Crystal; System; Method; Remark; Result
gaseous Fe(C2Me2)(CO)4; name: (2-butyne)tetracarbonyliron; B2GP-PLYP-D3(BJ)//ωB97X-D3(BJ); "not checked against measurements; the double hybrid and the other functionals disagree; spin-contaminated"; adiabatic electron affinity (the anion is in loosely held pieces) -0.30 eV
gaseous ScCl2(NMe3); name: dichloro(trimethylamine)scandium; ωB97M-V//ωB97X-D3(BJ); "not checked against measurements; a ground state's spin is unsure"; adiabatic electron affinity 0.15 eV
gaseous GaCl2(NiPr2); name: dichloro(diisopropylamido)gallium; r²SCAN-D4//ωB97X-D3(BJ); not checked against measurements; "adiabatic electron affinity 1.27 eV; anion vertical detachment energy 2.27 eV"
gaseous AsMe(OiPr); name: isopropoxo(methyl)arsenic; ωB97M-V//ωB97X-D3(BJ); not checked against measurements; adiabatic electron affinity 0.76 eV
gaseous AgO; name: silver monoxide; CCSD(T)//ωB97X-D3(BJ); -; adiabatic electron affinity 1.29 eV
gaseous AuCl2; name: gold dichloride; B2GP-PLYP-D3(BJ)//ωB97X-D3(BJ); this method's mean absolute error is over its lab check's limit; adiabatic electron affinity 4.47 eV
gaseous HfCl2(NH3); name: amminedichlorohafnium; r²SCAN-D4//ωB97X-D3(BJ); "not checked against measurements; another form is lower in this method; this method's vertical and adiabatic electronic energies are in an impossible order, so at least one is poor"; adiabatic electron affinity (the anion is in loosely held pieces) 0.53 eV
gaseous WO2; name: tungsten dioxide; PBE0-D3(BJ)//ωB97X-D3(BJ); -; adiabatic electron affinity 2.09 eV
gaseous SeMePh; name: methyl(phenyl)selenium; CCSD(T)//ωB97X-D3(BJ); "not checked against measurements; the ion is at best metastable"; "adiabatic electron affinity (the anion is in loosely held pieces) -0.14 eV; anion vertical detachment energy (the anion is in loosely held pieces) 2.37 eV"
gaseous MoH2Cl4; name: tetrachlorodihydridomolybdenum; CCSD(T)//ωB97X-D3(BJ); "not checked against measurements; the neutral has a lower form; this method's vertical and adiabatic electronic energies are in an impossible order, so at least one is poor"; adiabatic electron affinity (the anion is rearranged) 4.00 eV
gaseous Mo(CO)(PH3); name: carbonyl(phosphine)molybdenum; r²SCAN-D4//ωB97X-D3(BJ); "not checked against measurements; a ground state's spin is unsure; the neutral has a lower form; this method's vertical and adiabatic electronic energies are in an impossible order, so at least one is poor"; adiabatic electron affinity (the anion is rearranged) 2.31 eV
gaseous GaCl(hmds); name: (bis(trimethylsilyl)amido)chlorogallium; ωB97M-V//ωB97X-D3(BJ); not checked against measurements; adiabatic electron affinity 2.67 eV
gaseous Se(hmds); name: (bis(trimethylsilyl)amido)selenium; ωB97M-V//ωB97X-D3(BJ); not checked against measurements; adiabatic electron affinity 1.95 eV
gaseous Pt(Me-amd); name: (N,N'-dimethylacetamidinato)platinum; ωB97M-V//ωB97X-D3(BJ); not checked against measurements; adiabatic electron affinity (the anion is rearranged) 1.74 eV
gaseous Co(NMe3); name: (trimethylamine)cobalt; ωB97M-V//ωB97X-D3(BJ); not checked against measurements; adiabatic electron affinity (the anion is in loosely held pieces) 0.19 eV
gaseous MnCp(CO)(NCMe); name: (acetonitrile)(carbonyl)(cyclopentadienyl)manganese; B2GP-PLYP-D3(BJ)//ωB97X-D3(BJ); "not checked against measurements; a ground state's spin is unsure; spin-contaminated; the ion may have a lower form"; adiabatic electron affinity (the anion is rearranged) 0.73 eV